Simulation summary

Formula & Symmetry & Theory & Remark & Enthalpy of mixing ΔH$_{mix}$ from the P42/mnm end members RuO$_2$ and WO$_2$ [meV atom⁻¹] \\
\hline
Ru$_3$WO$_8$ & Immm & SG4 & doubtful: the cell and its end members may not have kept one structure & -54.65 \\
RuW$_3$O$_8$ & Immm & HISS & doubtful: the cell and its end members may not have kept one structure & -158.6 \\